Computed values

crystal, system, method, remark, mean length of the Sb atom's bonds to the host (in the top atomic layer) [Å]
clean Ge(001)-(2×1) under −3.0% biaxial strain, "neutral Sb atom on Ge's site, in-plane supercell area 1.20 nm²", r2SCAN+rVV10, "includes a rearrangement of the surface; the reference has a trapped carrier, so it depends on that one's depth", 2.70